First-principles data

Q: What does rev-vdW-DF2 give for the reaction Mo(N(CH3)2)2* → Mo(CH3NCH2)(N(CH3)2)* + H* on Mo(111) (remark: this method puts whole depositions too far uphill)?
A: The reaction energy at infinite separation of the adsorbed species is -0.17 eV.

Task: estimate the RPBE//rev-vdW-DF2 result for CO_ads → C_ads + O_ads on Ru(10-15) (O precoverage 14.8 nm⁻²) (simulation cell of 1.35 nm² in the surface plane) (remark: not checked against measurements; the surface itself rearranges; the layer rearranges into a higher form than its reference, and a lower one may exist; the search may have missed a lower arrangement of the layer).
Answer: reaction energy at infinite separation of the adsorbed species 3.01 eV